Within DFT (r2SCAN), orthorhombic SrPtSn2 (space group No. 63) is found to have a L* (CIELAB colour) of 73, an a* (CIELAB colour) of -2, a b* coordinate in CIELAB colour space of -2 and a chroma in the CIE L*a*b* colour space of 3.
Within r2SCAN+rVV10, CsTlHI3 (space group Cmcm) is found to have an occupied H 1s band center relative to the valence band maximum of -5.37 eV, an iodine 5p occupation number per atom of 5.4 and an occupied I 5p band center relative to the valence band maximum of -1.62 eV.
monoclinic Li2SrPuCl8 (space group No. 10) was studied in r2SCAN+rVV10, where its hole mass m_h at 15 degrees from [10−1] equals 1.8 m_0 and its hole mass m_h at 16 degrees from [101] equals 12 m_0.
Within DFT (r2SCAN), orthorhombic TaPd5 (space group No. 65) is found to have a resistivity × MFP, worst axis of 26.3 ×10⁻¹⁶ Ω m².
Within r2SCAN+rVV10, monoclinic SnGeOF2 (space group No. 12) is found to have a calculated direct band gap with SOC of 3.25 eV.
Within DFT (r2SCAN), hexagonal LaPtAs (space group No. 194) is found to have a ⟨ε_2^inter⟩ (800–2500 nm) of 20.
monoclinic CrZrTe4 (space group No. 10) was studied in r2SCAN+rVV10, where its electronic density of states N(E_F) with SO coupling equals 0.36 per eV per atom.
orthorhombic Y3Rh3In2Sn (space group No. 38) was studied in DFT (r2SCAN), where its ⟨ε_2^inter⟩ (800–2500 nm) equals 38.
monoclinic YCm5N6 (space group No. 12) was studied in DFT (r2SCAN), where its heat of formation equals -1.6 eV per atom.
Nb3Ni2 (space group I4/mmm) was studied in DFT (r2SCAN), where its ⟨ε_2^inter⟩ (800–2500 nm) equals 47.
CsTlY2Se4 (space group P-6m2) was studied in r2SCAN+rVV10, where its m_h (∥ ab) equals 1.3 m_0 and its c-axis hole mass m_h,c equals 0.37 m_0.
orthorhombic Na2LiI2Br (space group No. 36) was studied in hybrid DFT (HSE06), where its calculated band gap equals 5.0 eV.
monoclinic Pd7Pt5 (space group No. 12) was studied in DFT (r2SCAN), where its minimum Pt–Pt interatomic distance equals 2.68 Å, its minimum Pd–Pd interatomic distance equals 2.70 Å and its NN Pd–Pt separation equals 2.70 Å.
Within hybrid DFT (HSE06), triclinic Ba2NdMoO6 (space group No. 2) (remark: 4f moments left out) is found to have a largest unsigned sphere-projected magnetic moment among molybdenum sites of 0.50 μB.
Within r2SCAN+rVV10, rhombohedral NaNdSe2 (space group No. 166) is found to have a m_h (∥ ab) of 1.6 m_0 and a c-axis hole mass m_h,c of 0.67 m_0.
orthorhombic BaMgAgZn2 (space group No. 44) was studied in DFT (r2SCAN), where its average volume per atom equals 24 Å³/atom.